## SiBrI adsorbed on Si-terminated ZrSi2(021) (axes c < a < b)
rev-vdW-DF2 results
shortest Si_ads–Si_surf distance: 2.39 Å
nearest surface Zr distance from adsorbate Si: 3.29 Å
internal Br-Si bond length of the adsorbate: 2.28 Å
internal Si-I bond length of the adsorbate: 2.55 Å

## SiH₃SiHSiH₃ on Ru/Si-terminated RuSi(110) (CsCl type) with 14.4 Si/nm² precoverage, surface cell area 0.97 nm²
rev-vdW-DF2 results
remark: the surface itself rearranges
shortest Si_ads–Si_surf distance: 2.36 Å
largest Si-H bond length inside the adsorbate: 1.51 Å
Si–Si bond length in the adsorbate: 2.35 Å

## adsorbed SiHI₂ on Si-terminated NiSi₂(111) carrying 8.7 pre-adsorbed Cl per nm², surface cell area 1.15 nm²
rev-vdW-DF2 results
remark: the surface itself rearranges; an adsorbed state may be short-lived
shortest Si_ads–Si_surf distance: 2.52 Å
internal I-Si bond length of the adsorbate: 2.48 Å
internal Si-H bond length of the adsorbate: 1.49 Å